Computed values

r²SCAN+rVV10 gives the band of the symmetric N-H stretch of NH2 bonded to Si (one mode per cell) at the reacting site after the step NH3(g) → NH2* + H* (at the two atoms of one dimer (bare Si and bare Si)) on clean Si(001)-2×1 (2.4 nm² cell) (remark: the product may have lower forms) a mean length of the bonds involved in the stretch of 1.010 Å and an interatomic force constant along the bond axis, from the Cartesian Hessian of 42.5 eV/Å².